rev-vdW-DF2 gives an ordered monolayer of the thiol C11H25NS (R-SH → RS* + ½ H2, R = 11-aminoundecyl) on bare Mo(110) (4.09 molecules per nm², 2 per cell) (remark: not checked against measurements) a reaction energy per molecule relative to the uncoated surface and gas-phase molecules (negative = favorable) of -3.45 eV, a reaction energy per unit area relative to the uncoated surface and gas-phase molecules (negative = favorable) of -14.1 eV/nm² and a work function Φ of the uncoated substrate of 4.83 eV.